First-principles data

HSE06 gives S1 Se4 Sr5 (I4/mmm, tetragonal) a calculated direct band gap of 3.164 eV.